Pd2AuIn2 (P4/mbm) / DFT (PBEsol) / density of electronic states g(E) within roughly 0.2 eV on either side of the Fermi level: 0.319 states/eV per atom
ordered Sr₀.₂₅Ca₀.₇₅Cu (P3m1, No. 156), (112̄0)-oriented surface, d_slab = 10.4 Å / HISS (remark: doubtful) / density of electronic states g(E) within roughly 0.2 eV on either side of the Fermi level: 0.427 states/eV per atom